Task: estimate the r²SCAN with semicore states result for an O atom (bonded to 1 In, 1 Ga and 1 Zn at 1.82 to 2.15 Å) in a-InGaZnO4 at a low density of 4.75 g/cm³ (defect-free, quenched sample 6) (remark: such values missed their lab check; a learned potential made the glass).
Answer: electric quadrupole coupling constant C_Q of the O-17 nucleus 3.88 MHz